Simulation summary

aluminum nitride, point defect Pt_Al, net spin 1 μB at charge -2 and 0 μB at charge -3 by HISS => total mass-weighted distortion ΔQ (-2/-3) 6.06 amu^½ Å, ΔR_max between charge states -2 and -3 0.40 Å
4H-silicon carbide, point defect Fe_Si, on the hexagonal site of Si, net spin 3 μB at charge +1 and 4 μB at charge 0 by DD-r2SCAN (remark: the spin is unsure) => total mass-weighted distortion ΔQ (+1/0) 0.70 amu^½ Å, ΔR_max between charge states +1 and 0 0.05 Å
alpha-alumina (space group No. 167), point defect Zr_Al, net spin 0 μB at charge +1 and 1 μB at charge 0 by r2SCAN => total mass-weighted distortion ΔQ (+1/0) 1.13 amu^½ Å, ΔR_max between charge states +1 and 0 0.09 Å
zinc blende boron arsenide, point defect Bi_B, net spin 0 μB at charge +2 and 1 μB at charge +1 by HSE06 => total mass-weighted distortion ΔQ (+2/+1) 0.79 amu^½ Å, ΔR_max between charge states +2 and +1 0.04 Å
gallium nitride, Zn_Ga–V_Ga, net spin 1 μB at charge +1 and 0 μB at charge 0 by HISS (remark: the same atoms are lower as another defect) => total mass-weighted distortion ΔQ (+1/0) 1.88 amu^½ Å, ΔR_max between charge states +1 and 0 0.12 Å
alpha-quartz SiO2 (space group P3221), interstitial B, net spin 0 μB at charge +1 and 1 μB at charge 0, in a metastable form at charge +1 by DD-r2SCAN (remark: one charge is never the lowest (negative U)) => total mass-weighted distortion ΔQ (+1/0) 3.68 amu^½ Å, ΔR_max between charge states +1 and 0 0.48 Å
baddeleyite-type hafnium oxide, S_O–V_O, on the O site with 3 Hf neighbours at a mean 2.08 Å and the O site with 3 Hf neighbours at a mean 2.08 Å, net spin 1 μB at charge +3 and 0 μB at charge +2, in a metastable form at charge +2 by DD-r2SCAN (remark: it has rearranged away from the named sites; one charge is never the lowest (negative U)) => total mass-weighted distortion ΔQ (+3/+2) 2.91 amu^½ Å, ΔR_max between charge states +3 and +2 0.25 Å
IGZO (space group No. 10), W_In–V_Ga, with its cations ordered, on the In site with 6 O neighbours at a mean 2.19 Å, net spin 1 μB at charge +1 and 0 μB at charge 0, in a metastable form at charge +1 by r2SCAN (remark: the same atoms are lower as another defect) => total mass-weighted distortion ΔQ (+1/0) 1.71 amu^½ Å, ΔR_max between charge states +1 and 0 0.15 Å
O_i near the SiO2/Al0.25Ga0.75N interfaces (polar faces of Al0.25Ga0.75N), 5.7 Å into the amorphous SiO2 from interface 2, the N face, (000-1), of Al0.25Ga0.75N against SiO2, bonded to 1 O + 1 Si at charge +1, bonded to 1 Ga + 1 Si at charge -2 by HSE06 (remark: one site in one model; includes a wider rearrangement of the stack; the defect moves or rebonds away from this site; not converged with the cell's size; its depth differs with its charge; this method missed its lab check; includes rebonding) => mass-weighted distortion ΔQ (0/-2) 29.8 amu^½ Å
interstitial O near the interface of amorphous Al2O3 on monolayer MoS2, 5.5 Å into the amorphous Al2O3 from interface 1, bonded to 2 Al + 1 O at charge +1, bonded to 3 Al at charge -2 by HSE06+D3(BJ) (remark: one site in one model; not converged with the cell's size; its depth differs with its charge; this method missed its lab check; includes rebonding) => mass-weighted distortion ΔQ (0/-2) 21.2 amu^½ Å
ordered Hf0.5Zr0.5O2 (space group No. 7), V_O–V_O, on the O site with 2 Hf + 2 Zr neighbours at a mean 2.19 Å and the O site with 2 Hf + 2 Zr neighbours at a mean 2.19 Å, net spin 1 μB at charge -1 and 0 μB at charge -2, in a metastable form at charge -2 by HSE06 (remark: one charge is never the lowest (negative U)) => total mass-weighted distortion ΔQ (-1/-2) 2.37 amu^½ Å, ΔR_max between charge states -1 and -2 0.16 Å
sinoite (disilicon dinitride oxide), point defect Ge_Si, net spin 0 μB at charge 0 and 1 μB at charge -1 by r2SCAN (remark: one charge is never the lowest (negative U)) => total mass-weighted distortion ΔQ (0/-1) 3.82 amu^½ Å, ΔR_max between charge states 0 and -1 0.58 Å
cubic yttrium oxide (space group No. 206), point defect N_O, net spin 1 μB at charge +2 and 0 μB at charge +1 by DD-r2SCAN (remark: one charge is never the lowest (negative U); the spin is unsure) => total mass-weighted distortion ΔQ (+2/+1) 2.21 amu^½ Å, ΔR_max between charge states +2 and +1 0.12 Å
tetragonal rutile tin dioxide, point defect C_O, net spin 0 μB at charge 0 and 1 μB at charge -1 by HSE06 (remark: one charge is never the lowest (negative U); a lower electronic state was found) => total mass-weighted distortion ΔQ (0/-1) 1.97 amu^½ Å, ΔR_max between charge states 0 and -1 0.09 Å
cubic diamond (carbon), Si_C–V_C, net spin 2 μB at charge 0 and 1 μB at charge -1 by DD-r2SCAN => total mass-weighted distortion ΔQ (0/-1) 0.78 amu^½ Å, ΔR_max between charge states 0 and -1 0.13 Å
oxygen vacancy near the HfO2/Ge(001) interface, 1.1 Å into the amorphous HfO2 from interface 2, the lower (001) face of Ge against HfO2, at a site bonded to 1 Ge + 1 Hf by HSE06 (remark: one site in one model; one charge is only metastable; includes a wider rearrangement of the stack; a nearby site is lower; a lower state of another sort isn't counted; not converged with the cell's size; this method missed its lab check; includes rebonding) => mass-weighted distortion ΔQ (0/-2) 36.3 amu^½ Å
m-zirconia, point defect Ga_Zr, net spin 3 μB at charge +2 and 2 μB at charge +1 by HSE06 (remark: the same atoms are lower as another defect) => total mass-weighted distortion ΔQ (+2/+1) 2.46 amu^½ Å, ΔR_max between charge states +2 and +1 0.12 Å
hexagonal lanthanum oxide (space group No. 164), point defect Sc_La, net spin 0 μB at charge 0 and 1 μB at charge -1 by DD-r2SCAN => total mass-weighted distortion ΔQ (0/-1) 2.76 amu^½ Å, ΔR_max between charge states 0 and -1 0.12 Å
near-interfacial H_i defect in an a-La2O3/a-SiO2 stack, 3.5 Å into the amorphous SiO2 from interface 2, bonded to 1 O at charge +1, bonded to 1 Si at charge -1 by HSE06 (remark: one site in one model; includes a wider rearrangement of the stack; its depth differs with its charge; this method missed its lab check; includes rebonding) => mass-weighted distortion ΔQ (+1/-1) 24.6 amu^½ Å
zinc blende Si0.5Ge0.5, V_Si–O_i, an ordered alloy, net spin 1 μB at charge -1 and 0 μB at charge -2 by HSE06 (remark: the same atoms are lower as another defect) => total mass-weighted distortion ΔQ (-1/-2) 2.44 amu^½ Å, ΔR_max between charge states -1 and -2 0.14 Å
silicon, Zn_Si–Co_i, net spin 1 μB at charge 0 and 2 μB at charge -1 by r2SCAN (remark: the spin is unsure) => total mass-weighted distortion ΔQ (0/-1) 1.14 amu^½ Å, ΔR_max between charge states 0 and -1 0.07 Å
β-Ga2O3 (space group C2/m), S on O's site next to interstitial H, on the O site with 3 Ga neighbours at a mean 1.91 Å, net spin 1 μB at charge +2 and 0 μB at charge +1 by DD-r2SCAN (remark: one charge is never the lowest (negative U); the pair isn't bound at some charges) => total mass-weighted distortion ΔQ (+2/+1) 2.94 amu^½ Å, ΔR_max between charge states +2 and +1 0.24 Å
anatase titanium dioxide (space group No. 141), point defect V_Ti, net spin 2 μB at charge 0 and 1 μB at charge -1, in a metastable form at charge -1 by r2SCAN (remark: one charge is never the lowest (negative U)) => total mass-weighted distortion ΔQ (0/-1) 3.54 amu^½ Å, ΔR_max between charge states 0 and -1 0.45 Å
β-silicon nitride, C_Si–Ge_Si, net spin 0 μB at charge 0 and 1 μB at charge -1, in a metastable form at charge 0 by HISS => total mass-weighted distortion ΔQ (0/-1) 3.50 amu^½ Å, ΔR_max between charge states 0 and -1 0.51 Å
V_As near the interface of coherently strained Al0.25Ga0.75As on GaAs(001), 0.7 Å into the GaAs from interface 1, at a site bonded to 4 Ga by HSE06 (remark: one site in one model; one charge is only metastable; this method missed its lab check) => mass-weighted distortion ΔQ (+3/+1) 14.6 amu^½ Å
O interstitial defect near the Al2O3–Al0.25Ga0.75N(0001) interface, 4.8 Å into the Al0.25Ga0.75N from interface 1, the Ga face, (0001), of Al0.25Ga0.75N against Al2O3, bonded to 2 Al + 2 Ga at charge +2, bonded to 3 Al at charge -2 by HSE06 (remark: one site in one model; includes a wider rearrangement of the stack; the defect moves or rebonds away from this site; this method missed its lab check; includes rebonding) => mass-weighted distortion ΔQ (0/-2) 7.9 amu^½ Å